Calculations on the (102) surface of CuHg2InS4 (space group I-4) with r2SCAN+rVV10 yield a surface energy per unit area of 0.53 J/m^2.